DFT results

1. calcium bismuth oxide Ca4Bi6O13 (Amm2, no. 38): DFT (r2SCAN) root-mean-square displacement of oxygen atoms along a at 298 K 0.124 Å, square root of the b-axis mean-square displacement of O at 298 K 0.116 Å, rms vibrational amplitude of oxygen in the c direction at 298 K 0.101 Å